- Zr3P (space group Pnma): PBEsol calculated density 6.58 g/cc, signed distance to the hull of all other phases (positive above) 26 meV atom⁻¹, N(E_F) 0.90 per eV per atom
- MnTi3N4 (space group I4/mmm): r²SCAN calculated density 5.57 g/cc, signed distance to the hull of all other phases (positive above) 18 meV atom⁻¹, cohesive energy E_c 6.15 eV/atom, N(E_F) 0.39 per eV per atom
- Cd9O2S7 (space group P-4m2): r²SCAN+rVV10 calculated density 5.18 g/cc, signed distance to the hull of all other phases (positive above) 39 meV atom⁻¹, cohesive energy E_c 3.04 eV/atom
- Heusler Ru2TiAl (space group Fm-3m): r²SCAN calculated density 8.30 g/cc, signed distance to the hull of all other phases (positive above) -3 meV atom⁻¹, cohesive energy E_c 6.05 eV/atom, N(E_F) 0.88 per eV per atom
- BiGaGe6O16 (space group P-1): r²SCAN calculated density 6.79 g/cc, cohesive energy E_c 4.76 eV/atom
- B6Sc2Y (space group P6/mmm): r²SCAN calculated density 4.20 g/cc, signed distance to the hull of all other phases (positive above) 13 meV atom⁻¹, cohesive energy E_c 6.28 eV/atom, N(E_F) 0.28 per eV per atom
- Cl2InTl (space group P4/mmm): r²SCAN+rVV10 calculated density 5.98 g/cc, signed distance to the hull of all other phases (positive above) 49 meV atom⁻¹, cohesive energy E_c 2.99 eV/atom
- AlHoNi4 (space group Cmmm): r²SCAN calculated density 8.64 g/cc, signed distance to the hull of all other phases (positive above) -22 meV atom⁻¹, N(E_F) 0.48 per eV per atom
- Cu2OY2Zr2 (space group I4/mmm): r²SCAN calculated density 6.18 g/cc, signed distance to the hull of all other phases (positive above) 29 meV atom⁻¹, cohesive energy E_c 5.34 eV/atom, N(E_F) 0.18 per eV per atom
- GeInO6Sb (space group P321): r²SCAN+rVV10 calculated density 6.76 g/cc, signed distance to the hull of all other phases (positive above) -14 meV atom⁻¹, cohesive energy E_c 4.80 eV/atom
- tellurium trioxide (space group P42/mnm): r²SCAN+rVV10 calculated density 6.23 g/cc, signed distance to the hull of all other phases (positive above) 44 meV atom⁻¹, cohesive energy E_c 3.73 eV/atom [experimental value: TeO3 (α): density = 5.07 g/cm³]
- Hf6PtSb2 (space group P-62m): r²SCAN calculated density 13.16 g/cc, cohesive energy E_c 6.13 eV/atom, N(E_F) 0.487 per eV per atom